Formula; Case; Functional; Remark; Result
GeS₂ glass; reaction Ge-S + HF → Ge-F + H-S of one molecule with one Ge-S bond, at one 2.25 Å bond picked for a low transition state, with the attacked Ge bonded to 4 S, and the leaving S to 2 Ge at an angle of 104° to the bond, before the molecule comes; r2SCAN+rVV10; a learned potential made the glass; "atoms-in-molecules (AIM) charge on the Ge undergoing attack 1.39 e; partial charge (Bader) on the leaving S -0.67 e"
GeO₂ glass; reaction Ge-O + HF → Ge-F + H-O of one molecule with one Ge-O bond, at one 1.75 Å bond picked as typical, with the attacked Ge bonded to 4 O, and the leaving O to 2 Ge at an angle of 132° to the bond, with the molecule beside it, before it reacts; r2SCAN+rVV10; a learned potential made the glass; "atoms-in-molecules (AIM) charge on the Ge undergoing attack 2.50 e; partial charge (Bader) on the leaving O -1.26 e; atoms-in-molecules (AIM) net charge of the molecule's fluorine -0.79 e; net Bader charge on the transferring H 0.76 e"